When a substitutional titanium impurity at the vanadium site in hexagonal SbVSe$_{4}$ (P$\bar{6}$m2) (at a (0001) biaxial strain of +2% (ordered structure's axes), site fraction 1/4) is calculated with PBE (remark: doubtful), the total spin moment m$_{s}$ of the cell is 3.442 μB.

We ran r²SCAN+D3(BJ) on a substitutional silicon impurity at the gallium site (site 3 of 8) in trigonal ordered GaTe$_{0.5}$Se$_{0.25}$S$_{0.25}$ (P3m1) (with 12.5% silicon) (remark: doubtful) and found that its total spin moment m$_{s}$ of the cell is 0.155 μB and its largest atomic spin magnetic moment is 0.023 μB.

We ran TASK on a substitutional bismuth impurity at the germanium site in orthorhombic hafnium germanate (Cmmm) (1 in every 4 substituted) (remark: doubtful) and found that its total spin moment m$_{s}$ of the cell is 0.500 μB and its largest atomic spin magnetic moment is 0.107 μB.

We ran PBEsol on a substitutional copper impurity at the zinc site (site 1 of 2) in trigonal MgZn$_{2}$O$_{3}$ (P3m1) (1 in every 8 substituted) and found that its total spin moment m$_{s}$ of the cell is 0.999 μB and its largest atomic spin magnetic moment is 0.562 μB.

We ran PBEsol on a substitutional antimony impurity at the silicon site in sinoite (disilicon dinitride oxide) (1 in every 12 substituted) and found that its total spin moment m$_{s}$ of the cell is 1 μB and its largest atomic spin magnetic moment is 0.213 μB.

We ran PBE on a neutral native gold interstitial in tetragonal SrAu$_{2}$O$_{4}$ (I4$_{1}$/a) (simulation box of 28 atoms) (remark: doubtful: the moment doesn't fit the electron count, so bands are partly filled on this k-mesh) and found that its total spin moment m$_{s}$ of the cell is 0.850 μB and its largest atomic spin magnetic moment is 0.126 μB.

We ran HSE06 on Sn substituting for Al (next to 2 P and 2 Sb) in Al3PSb2 (Cm) (1 in 15) (remark: doubtful) and found that its total spin moment m$_{s}$ of the cell is 1 μB.

When a substitutional antimony impurity at the titanium site in orthorhombic lithium orthotitanate (Cmcm) (1 in every 4 substituted) is calculated with PBE, the total spin moment m$_{s}$ of the cell is 1 μB and the largest atomic spin magnetic moment is 0.201 μB.

When Si6CN7 (Pm) (close pair) is calculated with r2SCAN, the total spin moment m$_{s}$ of the cell is 2 μB and the largest atomic spin magnetic moment is 0.418 μB.

We ran PBE on a substitutional mercury impurity at the aluminum site (site 1 of 2) in trigonal InGa$_{3}$Al$_{2}$N$_{6}$ (P3m1) (1 in every 6 substituted) (remark: doubtful: the moment doesn't fit the electron count, so bands are partly filled on this k-mesh) and found that its total spin moment m$_{s}$ of the cell is 0.739 μB and its largest atomic spin magnetic moment is 0.049 μB.

We ran PBE on a substitutional tantalum impurity at the hafnium site in tetragonal ordered Hf$_{0.5}$Zr$_{0.5}$O$_{2}$ (P$\bar{4}$m2) (1 in every 4 substituted) (remark: doubtful: the moment doesn't fit the electron count, so bands are partly filled on this k-mesh) and found that its total spin moment m$_{s}$ of the cell is 0.825 μB and its largest atomic spin magnetic moment is 0.282 μB.

We ran r2SCAN on Sb substituting for Se (site 3 of 3) in Cd2SeTe (P3m1) (1 in 9) (remark: doubtful: the moment doesn't fit the electron count, so bands are partly filled on this k-mesh) and found that its total spin moment m$_{s}$ of the cell is 0.556 μB and its largest atomic spin magnetic moment is 0.098 μB.

When the neutral nitrogen vacancy (site 5 of 8) in monoclinic ordered Ge$_{0.5}$Si$_{2.5}$N$_{4}$ (Pm) (simulation box of 28 atoms) is calculated with PBEsol (remark: doubtful), the total spin moment m$_{s}$ of the cell is 0.417 μB and the largest atomic spin magnetic moment is 0.026 μB.

We ran HSE06 on a neutral Te vacancy in a sheet of GeCrTe3 (30-atom cell) and found that its total spin moment m$_{s}$ of the cell is 18 μB and its largest atomic spin magnetic moment is 3.654 μB.

When a neutral native molybdenum interstitial in trigonal ordered MoS$_{1.5}$Se$_{0.5}$ (P3m1) (simulation box of 24 atoms) is calculated with optB88-vdW (remark: doubtful: the moment doesn't fit the electron count, so bands are partly filled on this k-mesh), the total spin moment m$_{s}$ of the cell is 0.684 μB and the largest atomic spin magnetic moment is 0.274 μB.

When a neutral N vacancy (site 1 of 2) in BN (P-6m2) (36-atom cell) is calculated with r²SCAN+rVV10, the total spin moment m$_{s}$ of the cell is 1 μB and the largest atomic spin magnetic moment is 0.103 μB.

When a neutral N interstitial in β-Ge3N4 (P63/m) (28-atom cell) is calculated with PBE, the total spin moment m$_{s}$ of the cell is 1 μB and the largest atomic spin magnetic moment is 0.534 μB.

When a neutral Te vacancy in Mo2S2SeTe (P3m1) (24-atom cell) is calculated with LDA, the total spin moment m$_{s}$ of the cell is 0.000 μB and the largest atomic spin magnetic moment is 0.000 μB.

We ran r2SCAN on a neutral Al-on-As antisite (site 2 of 2) in Al5P2As3 (Imm2) (30-atom cell) (remark: doubtful: the moment doesn't fit the electron count, so bands are partly filled on this k-mesh) and found that its total spin moment m$_{s}$ of the cell is 1.667 μB and its largest atomic spin magnetic moment is 0.168 μB.

When the neutral hafnium vacancy in trigonal HfSnPtSe$_{6}$ (P3m1) (simulation box of 36 atoms) is calculated with r²SCAN+D3(BJ) (remark: doubtful), the total spin moment m$_{s}$ of the cell is 0.223 μB and the largest atomic spin magnetic moment is 0.064 μB.

When a neutral lithium interstitial in tetragonal Y$_{2}$InN$_{3}$ (I4/mmm) (simulation box of 30 atoms) is calculated with PBEsol (remark: doubtful: the moment doesn't fit the electron count, so bands are partly filled on this k-mesh), the total spin moment m$_{s}$ of the cell is 0.592 μB and the largest atomic spin magnetic moment is 0.037 μB.

When a substitutional titanium impurity at the indium site in rhombohedral NaInSe$_{2}$ (R$\bar{3}$m) (with 14.3% titanium) is calculated with r2SCAN (remark: doubtful), the total spin moment m$_{s}$ of the cell is 1 μB.

We ran PBE on N substituting for O (site 2 of 3) in Ta2O5 (Pmmn) (10% N) and found that its total spin moment m$_{s}$ of the cell is 1 μB and its largest atomic spin magnetic moment is 0.319 μB.

When As substituting for S (site 2 of 2) in SnSSe (P3m1) (1 in 8) is calculated with revTPSS (remark: doubtful), the total spin moment m$_{s}$ of the cell is 0.103 μB and the largest atomic spin magnetic moment is 0.018 μB.